When the (110) facet of LiGaS₂ (lithium thiogallate) [I4̄2d] (4.0 Å slab) is calculated with SevenNet-0 (machine-learned potential), the E_surf is 0.31 J m⁻².
We ran DFT (PBE) on trigonal barium disilicide [P3̄m1] and found that its near-Fermi-level density of states (DOS, window half-width ≈ 0.4 eV) is 0.341 states/eV per atom.
When a (110)-oriented NiPV surface [F4̄3m] (9.5 Å slab) is calculated with DFT (PBEsol), the E_vac − E_F is 4.57 eV.
We ran SCAN on a (100)-oriented Al₂As₃In surface [I4̄m2] (4.1 Å slab) and found that its electron affinity (EA) is 3.68 eV.
When BrCdCsI₂ [P4/mmm] is calculated with HSE06 hybrid DFT (remark: doubtful: it includes the strain energy of another functional's geometry), the formation energy referenced to the Pm3̄m phases of CsCdBr₃ and CsCdI₃ is 5.358 meV per atom.
When a sheet of CrPSe4 [C2/m] (2 layers) is calculated with HSE06 hybrid DFT, the magnetic moment per atom is 0.50 μB/atom.
We ran DFT (PBE) on a neutral Al vacancy (next to 4 Cu and 4 Ru) in Al₄CuIrRu₂ [Pmmm] (32-site supercell) and found that its average nearest-neighbor outward relaxation at the defect site is -0.086 Å and its largest atomic shift in the host crystal is 0.146 Å.
When a neutral W-on-Te antisite in a sheet of WTe2 (36-atom cell) is calculated with DFT (PBEsol), the total magnetic moment per cell is 2 μB and the largest local spin magnetic moment μ_spin is 0.703 μB.
When zinc-blende aluminum arsenide [F4̄3m] is calculated with HSEsol, the theoretical largest spacing between adjacent energy levels near the Fermi level is 2.037 eV and the theoretical occupied-unoccupied gap is 2.037 eV. When it is measured, the band gap is 2.16 eV (298 K).
When a neutral O vacancy (next to 1 Al and 2 Ga) in ordered In₀.₅Ga₀.₅AlO₃ [Cm] (30-atom supercell, elemental reference states) is calculated with PBEsol+D3(BJ) (remark: doubtful: it includes the strain energy of another functional's geometry), the formation energy is 4.34 eV.
We ran PBE0@PBE on a sheet of BiSbSe2Te [C2/m] (2 layers) and found that its electron affinity (EA) is 4.34 eV.
When Si on the In site (site 3 of 6) in AlAs₂In₆P₅ [R3m] (5.56% Si-doped) is calculated with DFT (PBE), the lattice constant a is 4.196 Å, the cell parameter along the c axis is 72.00 Å, the doped-site bond distance d_avg, averaged over the 4 nearest neighbours is 2.366 Å and the relative change in mean atomic volume is -0.911 %.